At the PBEsol level, BaCa5ZrO8 [Immm] (on the lattice of BaSr5ZrO8) (remark: doubtful) shows a reciprocal of the direction-averaged inverse hole effective mass of 1.107 m₀.
According to r2SCAN, monoclinic Na4NiPtSe4 [Cm] has a calculated VBM–CBM gap of 0.8 eV.